DFT results

Calculations on TaNb3As4O4 (space group Cm) with TASK yield a theoretical energy band gap of 0.0 eV.